Computed values

transition-state theory on optB88-vdW//r²SCAN+rVV10 run on SiO₂ (amorphous, dried, strained exposed Si, 1.4 free OH/nm²), RuO4 adsorbed, 1.45 nm² cell (remark: not checked against measurements; one patch of a glass that a learned potential made; the slab has a lower form) finished: Arrhenius desorption activation energy of the intact molecule at 250 °C = 0.70 eV, log10 of the molecular desorption rate constant in s⁻¹ at 150 °C = 8.4, log10 of the molecular desorption rate constant in s⁻¹ at 250 °C = 10.0, log10 of the molecular desorption rate constant in s⁻¹ at 350 °C = 11.1, log10 of the molecular desorption rate constant in s⁻¹ at 450 °C = 11.8
r²SCAN with HSE06 band edges run on cubic yttrium oxide, interstitial carbon (remark: a lower state may be missing) finished: zero-phonon energy for hole capture at a centre of charge +1 = 3.00 eV, relaxation energy for hole capture in charge state +1 = 1.28 eV, average phonon energy for hole capture in charge state +1 = 85 meV, lower bound on the Huang–Rhys factor S for hole capture in charge state +1 = 15.0, classical barrier for nonradiative hole capture in charge state +1 = 0.58 eV, PL band width W(300 K) for hole capture by the +1 state = 0.80 eV
ωB97M-V/SMD//B3LYP-D4 run on first intermediate in the aqueous cleavage of the Si-O bond of Si(OH)3-OSi(OH)3 (a cluster model of SiO2) by H2O2 (keeping its O-O bond), 3 further explicit waters, etchant at 1 mol/L, associative path; at this point: adduct finished: Wiberg index of the scissile Si–O bond to the leaving group = 0.65, net atomic charge of the silicon centre from intrinsic atomic orbitals = 1.87 e, IAO partial charge of the leaving oxygen atom = -1.03 e
DD-PBE0 on HSE06 geometries run on baddeleyite (zirconia), oxygen self-interstitial, charge -1, spin 1/2, about C1 symmetry, nucleus: Zr with 8 O at 2.07 to 2.36 Å, 2.21 Å from the atom with the most spin (remark: this charge is never the stable one; the isotropic part is numerically unsure by about 3 MHz; the isotropic part lacks core polarization) finished: ⁹¹Zr isotropic hyperfine coupling constant = 12.3 MHz
r²SCAN run on HfO₂:Ti (Pca2₁, Ti on 6.25% of cation sites), clamped to the polar phase's (001) plane at -2% biaxial strain, in its own lowest orientation, one quasi-random Hf30Ti2O64 cell (remark: not checked against measurements) finished: shortest cell edge in the pseudocubic setting = 4.911 Å, intermediate pseudocubic lattice parameter = 5.137 Å, max(apc, bpc, cpc) = 5.258 Å
DD-RSH-CAM run on rhombohedral aluminum fluoride, interstitial sodium finished: Na–F nearest-neighbour bond length for charge +1 = 2.19 Å, Na–F nearest-neighbour bond length for charge 0 = 2.19 Å
optB88-vdW//rev-vdW-DF2 run on NH2 adsorbed on Mo(110) precovered with 1.8 CH2CHCH2 per nm², 1.12 nm² cell (remark: the same calculation in rev-vdW-DF2 missed its lab check on clean surfaces) finished: reaction energy of formation from gaseous NH₃ and gaseous H₂ = -1.24 eV, adsorption energy penalty vs. the clean surface (positive = weaker binding) = 0.03 eV
LAK + Landauer transport run on fcc Cu(111) / L12 Zr3Al(111) junction, listed from the bottom up, matched at 19:3 surface cells, strained by up to 1.4%, each crystal's close-packed rows turned from the last one's by 7° (remark: the same calculation in r2SCAN missed its lab check on sharp joins of pure metals; an idealized interface) finished: specific resistance (resistance × area) = 1.77 fΩ m², average electron reflection coefficient, incident from the bottom Cu = 72.5 %, mean reflection probability, electrons incident from upper Zr₃Al = 36.4 %, Landauer conductance per unit area = 0.3082 ×10¹⁵ S/m²
HSE06 on r²SCAN geometries run on amorphous InGaZnO4 of low density (5.53 g/cm³), Zn atom (bonded to 4 O and 1 H; to 4 O without the defect; 2.19 Å from the defect) at interstitial H (charge -1; as H on metal; nearest metals Zn at 1.7 Å, Ga at 1.8 Å, Zn at 2.2 Å, Ga at 2.9 Å and Ga at 3.1 Å) (remark: such values missed their lab check; a learned potential made the glass; usually not the lowest form at this charge) finished: nuclear quadrupole coupling constant C_Q of ⁶⁷Zn = 9.2 MHz
r²SCAN+rVV10 run on beta-Si₃N₄ (0001) surface, 6.0 NH₂/nm² + 6.0 NH/nm², reaction N-H* + MoCl5 → N-MoCl4* + HCl (first ligand exchange), 1.50 nm² cell finished: zero-point energy correction to the activation energy from the adsorbed state = -0.05 eV, ΔZPE of the transition state relative to the separated reactants = 0.00 eV, ΔE_ZPE of adsorption, prior to reaction = 0.04 eV
optB88-vdW//r²SCAN+rVV10 run on amorphous HfO2 with 6.7 OH per nm², reaction O-H* + HfCl4 → O-HfCl3* + HCl at a full inhibitor layer of HCOOH (bound by HCOOH + OH* → CHO2* + H2O; 6.7 per nm²), less one molecule per cell,, 1.19 nm² cell (remark: not checked against measurements; one patch of a glass that a learned potential made; other bonds change too) finished: ΔEr for non-interacting reactants going to non-interacting products = -0.02 eV
optB88-vdW//rev-vdW-DF2 run on transfer of CH₂CHCH₂ from adsorbed Rh(CH₂CHCH₂) to the Rh(111) surface, leaving a Rh adatom (remark: this method puts whole depositions too far uphill) finished: ΔE_rxn (species adsorbed separately) = 0.17 eV